First-principles data

Crystal; Case; Theory; Bond distance R(C–H) [Å]; d_C-C [Å]; z − z(top heavy atom of the adsorbate-free surface) [Å]
α-cristobalite SiO2(101) surface with 4.9 single silanol groups per nm²; "C atom (in a molecule with no bond to the surface; bonded to 3 H and C; one of 4 alike) of intact adsorbed Pd(acac)2, surface concentration Γ = 0.61 nm⁻²"; r2SCAN+rVV10; 1.09; 1.50; 1.9